Simulation summary

[DFT (PBEsol)] low-cristobalite SiO2(101) (single-silanol coverage: 4.9 nm⁻²), band of the O-H stretch of OH bonded to Si (one mode per cell) at the reacting site before the step Sn-O-H* + HfCl4 → Sn-O-HfCl3* + HCl (earlier: SnCl4 binds at O-H and loses Cl as HCl, then H2O replaces the grafted group's Cl with OH, releasing HCl (three times)), simulation cell of 1.6 nm²: mean length of the stretching bonds = 0.974 Å